DFT results

compound & symmetry & method & mean distance from Ti to its 6 nearest neighbours [Å] \\
\hline
O$_{4}$TiW & Pnc2 & DFT (r2SCAN) & 2.026 \\